Computed values

crystal	space group	theory	result
Rb2Cu2VTe4	C222	r2SCAN+rVV10	per-atom electron population of the occupied Rb(4p) states 6.0; DOS-weighted average of E − EF over occupied Rb 4p states -12.01 eV; per-atom electron population of the occupied Cu(3d) states 9.8; DOS-weighted average of E − EF over occupied Cu 3d states -2.67 eV; per-atom electron population of the occupied V(3d) states 3.9; DOS-weighted average of E − EF over occupied V 3d states -1.94 eV
Ca2Pt3GaAl4	P-4m2	r2SCAN	per-atom electron population of the occupied Pt(5d) states 9.1; DOS-weighted average of E − EF over occupied Pt 5d states -3.87 eV; per-atom electron population of the occupied Ga(4s) states 1.1; DOS-weighted average of E − EF over occupied Ga 4s states -7.01 eV; per-atom electron population of the occupied Ga(4p) states 2.5; DOS-weighted average of E − EF over occupied Ga 4p states -3.47 eV
CsK2TaO4	I-42m	r2SCAN	per-atom electron population of the occupied Cs(5p) states 5.9; mean energy of the filled cesium 5p states measured from the valence band edge -6.85 eV; per-atom electron population of the occupied K(3p) states 6.0; mean energy of the filled potassium 3p states measured from the valence band edge -11.48 eV; per-atom electron population of the occupied Ta(5d) states 2.6; mean energy of the filled tantalum 5d states measured from the valence band edge -2.05 eV
SrCaTi2Ge2O10	P21	r2SCAN	per-atom electron population of the occupied O(2p) states 5.0; mean energy of the filled oxygen 2p states measured from the valence band edge -2.14 eV